First-principles data

We ran HSE06 on MoO$_2$Cl$_2$ [No. 4] and found that its computed minimum direct band gap is 3.06 eV.
When a crystal of GaAs grown at anion share 0.45 and a temperature of 875 °C, with zinc doping of 10^19.55 per cm³ is calculated with HSE (33% exact exchange) with PBEsol spin-orbit shift, the acceptor depth is 0.0236 eV.
We ran HSE (33% exact exchange) with charged-cell correction on a crystal of SnS grown at anion share 1 and a temperature of 400 °C, with lithium doping of 10^19.1 per cm³ and found that its acceptor depth is 0.00139 eV.
When B2SeS [C2/m] is calculated with r2SCAN+D4, the net spin moment is 0.00 μB per atom.
When Cs3Pb2F11 [I4/mmm] is calculated with r2SCAN, the crystal density is 4.71 g/cc, the energy relative to competing phases is 18 meV atom⁻¹ and the cohesive energy (E$_{coh}$) is 3.63 eV atom⁻¹.
When CuInSe$_2$ with 10^18 zinc dopant atoms per cubic centimetre, synthesized at 600 °C with the anion share set to 0.9 and the copper share to 1 is calculated with HSE with 33% exact exchange, the acceptor depth is 0.0386 eV.
When CeTaC$_2$ [No. 59] is calculated with r2SCAN, the V/N is 15.2 Å^3/atom.
We ran r2SCAN+rVV10 on CrTh$_2$N$_3$ [No. 71] and found that its formation enthalpy is -1.68 eV atom⁻¹.
When Sr3Sn4Se7 [C2] is calculated with r2SCAN, the V/N is 29.6 Å^3/atom.
We ran VASP (PBEsol with hybrid band edges) on diamond (C) with 10^20.1 cm⁻³ of boron incorporated during growth at 1700 °C (remark: in holes, at the solubility limit) and found that its log10 of the doping limit in cm⁻³ is 17.76.
When La$_3$Ni$_4$ [No. 166] is calculated with r2SCAN, the net spin moment is 0.00 μB per atom.
When SmNi₂P₂ [I4/mmm] is calculated with r2SCAN, the V/N is 14.4 Å^3/atom.
When LaNiCu [No. 187] is calculated with r2SCAN, the crystal density is 7.29 g/cc, the energy relative to competing phases is 18 meV atom⁻¹, the cohesive energy (E$_{coh}$) is 4.38 eV atom⁻¹ and the density of states at the Fermi level is 0.65 per eV per atom.
When 40 nm-grained silver with Σ5(310) coincidence site lattice boundaries and an addition of 0.14% copper is calculated with PBE, the energy of the segregated relative to the unsegregated state is -0.290 eV.
When NaBiCl6 [R-3] is calculated with vdW-DF3-opt2, the formation enthalpy is -1.00 eV atom⁻¹.
We ran HSE06 on SrSI [No. 14] and found that its computed band-gap energy is 3.14 eV.
We ran VASP (PBEsol) on a crystal of GaSb with zinc doping of 10^19.35 per cm³, thermally annealed at 450 °C following 625 °C growth at anion share 1 under hydrogen at 10^−2 bar and found that its log10 of the p-type carrier density in 1/cm³ is 19.39, its acceptor depth is 0.0105 eV, its log10 of the compensating charge density in cm⁻³ is 14.24 and its supersaturation Δμ is -0.786 eV.
When the (001) surface of Mg2ZnO3 [Immm] is calculated with r2SCAN, the specific surface energy is 1.01 J/m2.
When HfO2: monoclinic HfO2 with 1 C, 1 F and 3 H added, and 1 O removed, structure db9967 is calculated with our DFT code (PBEsol), the energy relative to the starting structure is -3.30 eV.
We ran PBE on Ni$_3$S$_4$(0001) surface [No. 164] (no spin) and found that its specific surface energy is 0.07 J/m2.
We ran r2SCAN+rVV10 on KAcPb$_2$ [No. 225] and found that its V/N is 34.9 Å^3/atom.
When Ta$_7$Nb$_2$Bi(001) surface [No. 12] is calculated with r2SCAN+rVV10, the specific surface energy is 0.46 J/m2.
When CsAgCu$_2$S$_2$ [No. 12] is calculated with HSE06, the computed minimum direct band gap is 3.01 eV.
When cubic K$_2$Sn$_2$O$_3$ is calculated with r2SCAN, the net spin moment is 0.00 μB per atom.